Formula  Symmetry  Theory  Remark  Mixing energy relative to LuAlF6 and LuAlH6 in the Fm-3m structure [meV atom⁻¹]
LuAlH5F  I4mm, no. 107  PBEsol+D3(BJ)  doubtful: the cell and its end members may not have kept one structure  -0.827